Calculated properties

1. orthorhombic ordered Hf<sub>0.25</sub>Zr<sub>0.75</sub>O<sub>2</sub> in Pmm2: GGA-PBEsol (remark: doubtful) hole conductivity effective mass (directional harmonic mean) 1.503 m0